{"formula": "Si", "case": "gold–lithium defect pair (Au_{Si}–Li_{i}), charge 0, spin 1, about C3v symmetry, nucleus: Si with 4 Si at 2.36 Å, 5.95 Å from the atom with the most spin, mean of 6 alike", "xc": "DD-PBE0 on HSE06 geometries", "remark": "the ground state is unsure; the isotropic part lacks core polarization", "²⁹Si Fermi contact term [MHz]": -10.4, "²⁹Si anisotropic hyperfine parameter b (with A∥ = a + 2b) [MHz]": -2.19}
{"formula": "4H-SiC", "case": "mercury at the silicon position (HgSi), 4H polytype, charge -1, spin 1/2, on the hexagonal site of Si, about C1 symmetry, nucleus: Si with 4 C at 1.85 to 1.89 Å, 1.85 Å from the atom with the most spin", "xc": "r2SCAN on HSE06 geometries", "remark": "rough, as it's sensitive to the k-mesh; the isotropic part lacks core polarization", "²⁹Si Fermi contact term [MHz]": 24.1, "²⁹Si anisotropic hyperfine parameter b (with A∥ = a + 2b) [MHz]": -0.94}